We ran r2SCAN meta-GGA on Sc₁₀Sn₃Te₃ [P6̄2m, no. 189] and found that its net spin moment (with spin-orbit coupling) is 3.31 μB per formula unit.
We ran r²SCAN+rVV10 on Sr₆Bi₂PSe [P2₁/c, no. 14] and found that its net spin moment (with spin-orbit coupling) is 0.97 μB per formula unit.
We ran r²SCAN+U on TlBiMn₂O₆ [R3, no. 146] and found that its net spin moment (with spin-orbit coupling) is 7.99 μB per formula unit.
We ran r²SCAN+U on V₅P₆O₂₄Te [P1, no. 1] and found that its net spin moment (with spin-orbit coupling) is 3.00 μB per formula unit.
When AgIr₅S₈ [F4̄3m, no. 216] is calculated with r2SCAN meta-GGA, the net spin moment (with spin-orbit coupling) is 1.83 μB per formula unit.
When Bi3(O2)(PO4)3 [C2] is calculated with r2SCAN meta-GGA, the net spin moment (with spin-orbit coupling) is 2.00 μB per formula unit.
We ran r²SCAN+rVV10 on Ba₇SrAu₃ [Cm, no. 8] and found that its net spin moment (with spin-orbit coupling) is 0.60 μB per formula unit.
We ran r2SCAN meta-GGA on Ta₃Ru₂ [P4/mmm, no. 123] and found that its net spin moment (with spin-orbit coupling) is 0.55 μB per formula unit.